crystal  symmetry  theory  computed band gap [eV]  experiment
Gd2S3-type Y2O3  Pnma  DFT-HSE06  4.3  Y2O3 (Ia-3): band gap = 5.8 eV